{"formula": "Cl solute at the fcc Cu Σ3 (112)[1-10] STGB", "case": "replacing Cu, 3.19 solute atoms per nm²", "xc": "DFT-r2SCAN", "shortest Cl-Cu distance [Å]": 2.35, "Bader charge of the Cl solute [e]": -0.60, "expansion normal to the boundary, relative to the clean one [Å]": 0.45}